Pd<sub>3</sub>AlPb<sub>2</sub>Br<sub>2</sub> [Imm2] by rev-vdW-DF2 => volume 24.3 Å³ per atom
K<sub>2</sub>ZrMoO<sub>6</sub> [P4/mmm] by r2SCAN => formation energy -2.60 eV per atom
TiNiSi<sub>2</sub> [P4/mmm] by PET-OMat-S (machine-learned potential) => formation energy -0.50 eV per atom
Cu3Cl2Br [Immm] by revPBE => electron effective mass 0.24 electron masses
WGe<sub>2</sub>SiO<sub>8</sub> [Cmm2] by optB86b-vdW (remark: doubtful: it includes the strain energy of another functional's geometry) => formation energy -2.03 eV per atom
Ba2BiTaO6 [R-3], -2% biaxial strain in the (0001) plane by PBEsol => electron effective mass 0.49 electron masses
SrSi<sub>2</sub> [P-3m1] by PBE => density of states within about 0.2 eV of the Fermi level 0.206 states/eV per atom, mean Fermi velocity 6.129 10⁵ m/s, shear modulus (Hill average) 33.64 GPa, Young's modulus (Hill average) 83.83 GPa, elastic constant C11 122.3 GPa, elastic constant C12 44.49 GPa
Ba<sub>3</sub>Ti<sub>3</sub>O<sub>8</sub> [C2/m] by PBE => magnetic moment 0.14 μB per atom